| compound | symmetry | functional | mean distance between the bismuth site and the 6 closest atoms [Å] |
|---|---|---|---|
| BiCa2O6Sb | C2/m, monoclinic | hybrid DFT (HSE06) | 2.336 |